Task: estimate the transition-state theory on optB88-vdW//r²SCAN+rVV10 (no better than guessing on published processes) result for the initial uptake of bis(cyclopentadienyl)dihydridomolybdenum after the inhibitor (dimethylamino)trimethylsilane (100 Pa; a layer with a one-molecule gap in each cell wherever it stays) on clean W(110) vs. a-Si3N4 bearing 4.3 NH2/nm² and 4.3 NH/nm² (partial pressure of the precursor: 10 Pa) (remark: r2SCAN+rVV10 missed its lab check on sticking probabilities; first steps on ideal surfaces, not a film's selectivity; one patch of a glass that a learned potential made; the slab has a lower form; this approach missed its lab check on selectivity; uptake on W(110) may be too high).
Answer: log10 of the relative uptake rate on W(110) versus Si3N4 at 150 °C 18.5, log10 of the relative uptake rate on W(110) versus Si3N4 at 250 °C 16.1 and log10 of the relative uptake rate on W(110) versus Si3N4 at 350 °C 14.3